First-principles data

According to rev-vdW-DF2, SiH3N(C(CH3)(NCH(CH3)2))(CH(CH3)2) adsorbed on Ni/Si-terminated NiSi(010) (axes b < a < c) (remark: a lower, chelated state may have been missed) has a d(N–Si) in the adsorbate of 1.75 Å and a longest silicon-hydrogen bond length in the adsorbate of 1.77 Å.